When manganese cobalt boride (MnCoB2) in No. 26 is calculated with hybrid DFT (HSE06), the mean density of states in a window of roughly ±0.4 eV centred on EF is 0.210 states/eV per atom, the spin polarization near EF is 13.60 % and the largest on-site spin moment is 3.067 μ_B. When the CdAlSbSe (11-20) surface in No. 160 (10.8 Å thick) is calculated with PET-OMAD-S (machine-learned potential), the surface energy γ is 0.44 J/m2. When a neutral germanium-on-silicon antisite (next to 2 Ge and 2 Si) in SnGeSi4 in No. 119 (30-atom supercell) is calculated with DD-r2SCANH, the calculated largest spacing between adjacent energy levels near the Fermi level is 0.780 eV and the calculated HOMO-LUMO gap is 0.780 eV. When Li substituting for Mg in RbNaMg2Bi2 in P4mm (1 in 8) is calculated with hybrid DFT (HSE06), the calculated largest spacing between adjacent energy levels near the Fermi level is 0.472 eV and the calculated HOMO-LUMO gap is 0.000 eV. As measured, undoped CdP2 (phase not stated) has a band gap of 2.02 eV. We ran HSEsol on Zn substituting for Cd in CdP2 in Pna21 (1 in 8) and found that its calculated largest spacing between adjacent energy levels near the Fermi level is 1.996 eV and its calculated HOMO-LUMO gap is 1.996 eV. We ran DFT-LDA on the (10-10) surface of KAg2 in P63/mmc (5.0 Å film) and found that its electron work function is 2.27 eV. We ran DFT (r2SCAN) on the (010) surface of Rh5Si3 in Pbam (5.1 Å film) and found that its electron work function is 4.24 eV. We ran DFT (r2SCAN) on a neutral O interstitial in La5SnGe2 in Fmmm (32-atom cell) and found that its mean density of states in a window of roughly ±0.4 eV centred on EF is 0.896 states/eV per atom. When the (0 0 1) face of radium telluride (RaTe) in No. 225 (10.7 Å thick) is calculated with N12-SX, the calculated smallest direct gap is 2.654 eV. When TaIrCu2Ni2 in Imm2 is calculated with LAK, the mean density of states in a window of roughly ±0.4 eV centred on EF is 0.694 states/eV per atom. We ran DFT (PBEsol) on a gallium-for-mercury substitution (2-fold site) in Hg2OCl in No. 2 (substitution level 1/16) and found that its calculated largest spacing between adjacent energy levels near the Fermi level is 1.539 eV and its calculated HOMO-LUMO gap is 0.000 eV. When the (11-20) surface of Y3PdAg2 in P-3m1 (5.0 Å film) is calculated with r2SCAN+SOC, the calculated Eg is 0.00 eV.